ZnHgIn2F10 (P-1) / DFT-PBEsol / bulk modulus 35 GPa
trigonal Pt3Au2Cu (No. 164) / MACE-MPA-0 (machine-learned potential) / bulk modulus 201 GPa
hexagonal BaSbSi (No. 187) / rev-vdW-DF2 / bulk modulus 36 GPa
AgBiF4 (I41/amd) / CAM-B3LYP / bulk modulus 79 GPa
trigonal Ba2SrBi2 (No. 164) / PET-OMat-S+D3(BJ) (machine-learned potential) / bulk modulus 25 GPa
trigonal SrCa2F6 (No. 162) / PET-MAD-S 1.6+D3(BJ) (machine-learned potential) / bulk modulus 56 GPa
monoclinic Sr2ScWS3O3 (No. 8) / PET-OMAD-S (machine-learned potential) / bulk modulus 99 GPa
TiTaWMo (Pm) / PET-OMat-S (machine-learned potential) / bulk modulus 201 GPa
YRhAuIn (Pmmm) / DFT-PBEsol / bulk modulus 121 GPa
CaMgPtGe2 (I-4m2) / hybrid DFT (HSE06) / bulk modulus 85 GPa
tetragonal Zr2TiNbN4 (No. 139) / DFT-PBEsol / bulk modulus 289 GPa
tetragonal ZrMoZn6 (No. 123) / MACE-MPA-0 (machine-learned potential) / bulk modulus 105 GPa
tetragonal MoRuSi (No. 107) / PET-OMat-S (machine-learned potential) / bulk modulus 242 GPa
tetragonal Al4PAs3 (No. 115) / PET-OMat-S (machine-learned potential) / bulk modulus 71 GPa
rhombohedral B2PN (No. 160) / PET-OMAD-S (machine-learned potential) / bulk modulus 219 GPa
tetragonal Hf3MoRu2 (No. 123) / MACE-MPA-0 (machine-learned potential) / bulk modulus 189 GPa
orthorhombic GaSc3InN5 (No. 44) / DFT-PBEsol / bulk modulus 205 GPa
cubic TiNbAl4 (No. 216) / rev-vdW-DF2 / bulk modulus 126 GPa
trigonal LuTiSbO6 (No. 149) / vdW-DF2 / bulk modulus 143 GPa
monoclinic Ga2AlB2Sb5 (No. 8) / MACE-MPA-0 (machine-learned potential) / bulk modulus 61 GPa
tetragonal SrBe2PAs (No. 107) / PET-OMAD-S (machine-learned potential) / bulk modulus 73 GPa
trigonal Sr3Se2Te (No. 164) / DFT-PBEsol / bulk modulus 42 GPa
tetragonal Y3PdLiAg (No. 139) / DFT-PBEsol / bulk modulus 65 GPa
LuSc3N2O3 (Cm) / DFT-PBEsol / bulk modulus 148 GPa